Simulation summary

Task: estimate the r²SCAN+rVV10 result for GaS (gallium(II) sulfide) (space group C2/m) (for T = 300 K).
Answer: cutoff frequency for 50% of the phonon heat transport 59 cm^-1 and cutoff frequency for 90% of the phonon heat transport 120 cm^-1